DFT results

[r2SCAN molecular dynamics] initially bare monoclinic ZrO2(-111), then modified (O replaced by 2 Cl: 5.3 per nm²), recoil ejection of ZrCl3 from the surface, kick along the outward normal to the group ZrCl3 as a whole, which has 3 Zr-Cl bonds to the surface and whose Zr lies 1.59 Å below the highest atom, 1.33 nm² cell at 0 K, one trajectory after a recoil of 2.031 eV, the departing fragment being the kicked atoms with any ligands that hung on them, less any that have broken away (remark: may be off, as the trajectory didn't conserve energy well): out-of-plane kinetic energy of the departing fragment at 38.04 fs = 1.40 eV, out-of-plane kinetic energy of the departing fragment at 98.04 fs = 0.28 eV, out-of-plane kinetic energy of the departing fragment at 257.04 fs = 0.11 eV, out-of-plane kinetic energy of the departing fragment at 410.03 fs = 0.10 eV
[r2SCAN molecular dynamics] pristine W(110) after an uptake of 14.2 H atoms nm⁻², recoil ejection of WH from the surface, kick along the outward normal to the group WH as a whole with ligands that it shared with its neighbours, which has 10 W-W, 2 W-H and 2 H-W bonds to the surface and whose W lies 1.10 Å below the highest atom, 0.85 nm² cell at 0 K, one trajectory after a recoil of 11.74 eV, the departing fragment being the kicked atoms with any ligands that hung on them, less any that have broken away: out-of-plane kinetic energy of the departing fragment at 16.19 fs = 10.27 eV, out-of-plane kinetic energy of the departing fragment at 31.59 fs = 8.42 eV, out-of-plane kinetic energy of the departing fragment at 48.69 fs = 6.87 eV, out-of-plane kinetic energy of the departing fragment at 70.22 fs = 4.77 eV, out-of-plane kinetic energy of the departing fragment at 94.42 fs = 3.08 eV, out-of-plane kinetic energy of the departing fragment at 125.22 fs = 1.97 eV
[r2SCAN molecular dynamics] α-cristobalite SiO2(101) with 4.9 Si-CH3 per nm², recoil ejection of Si(CH3) from the surface, kick along the outward normal to the group Si(CH3) as a whole, which has 3 Si-O bonds to the surface and whose Si lies 2.42 Å below the highest atom, 1.63 nm² cell at 0 K, one trajectory after a recoil of 27.35 eV, the departing fragment being the kicked atoms with any ligands that hung on them, less any that have broken away: out-of-plane kinetic energy of the departing fragment at 259.41 fs = 0.23 eV, out-of-plane kinetic energy of the departing fragment at 302.91 fs = 0.20 eV
[r2SCAN molecular dynamics] surface formed when 13.5 Br atoms per nm² are added to clean Si(100) with p(2×2) dimer buckling, recoil ejection of SiBr3 from the surface, kick along the outward normal to the group SiBr3 as a whole, which has 1 Si-Si bond to the surface and whose Si lies 2.04 Å below the highest atom, 1.18 nm² cell at 0 K, one trajectory after a recoil of 2.562 eV, the departing fragment being the kicked atoms with any ligands that hung on them, less any that have broken away: out-of-plane kinetic energy of the departing fragment at 739.12 fs = 0.13 eV
[r2SCAN molecular dynamics] monolayer MoS2 with 11.5 O per nm² added, recoil ejection of SO2 from the surface, kick along the outward normal to the group SO2 as a whole, which has 2 S-O bonds to the surface and whose S lies 3.55 Å below the highest atom, 1.40 nm² cell at 0 K, one trajectory after a recoil of 2.747 eV, the departing fragment being the kicked atoms with any ligands that hung on them, less any that have broken away (remark: may be off, as the trajectory didn't conserve energy well): out-of-plane kinetic energy of the departing fragment at 20.04 fs = 1.57 eV, out-of-plane kinetic energy of the departing fragment at 50.04 fs = 0.51 eV, out-of-plane kinetic energy of the departing fragment at 98.04 fs = 0.23 eV, out-of-plane kinetic energy of the departing fragment at 161.04 fs = 0.22 eV, out-of-plane kinetic energy of the departing fragment at 227.04 fs = 0.20 eV, out-of-plane kinetic energy of the departing fragment at 302.03 fs = 0.15 eV